First-principles data

According to HSE06, a 2D sheet of SnMoSe₄ has a computed E_gap (HOMO-LUMO) of 0.000 eV.

According to HSE06, a slab model of the (001) surface of PdAu₂Cu₂Zn₂ (about 12 Å thick (on the ordered crystal's own axes), with Ag for the outermost Au) (remark: doubtful) has a density of states N(E) averaged over approximately EF ± 0.2 eV of 0.225 states/eV per atom.

According to HSEsol, a (101)-oriented Ta₄CoP surface (P4/mcc) (3.8 Å film) has an E_vac − EF of 4.18 eV.

According to HSE06, double perovskite MgLa₂GeO₆ has a computed largest energy gap near the Fermi level of 6.044 eV and a computed E_gap (HOMO-LUMO) of 6.044 eV.

At the HSE06 level, LaCoSb₂ (P4/nmm) shows a computed bandgap energy of 0.00 eV.

At the HSE06 level, a neutral Hf interstitial (Hfᵢ) in BaHfS₃ (Cmcm) (30-atom cell) shows a computed largest energy gap near the Fermi level of 1.125 eV and a computed E_gap (HOMO-LUMO) of 0.081 eV.

According to r2SCAN, TiGeN2O (Cc) has an a of 9.784 angstrom, a lattice parameter b of 5.996 angstrom and a unit-cell edge length c of 5.242 angstrom.

According to HSE06, In₃AsS₃ (Cm) has a minimum nearest-neighbour distance of 2.396 angstrom.

According to r2SCAN, a Sr substitutional on Ba (Sr_{Ba}) in BaAu₂O₂ (Fddd) (1 in 6) (remark: doubtful) has a unit-cell edge length c of 10.55 angstrom.

According to PBEsol, BaMg₂AuSi (I4mm) has a K0 of 55 GPa.

According to r2SCAN, the (10-10) surface of AgF (P63/mmc) (5.3 Å film) (remark: doubtful: the cell's symmetry or starting geometry may have kept it from a lower structure) has an EA of 5.61 eV.

According to HSE06, a (010)-oriented BeZnTe₂ surface (Pna2₁) (12.4 Å film) has a surface energy of 0.30 J/m^2.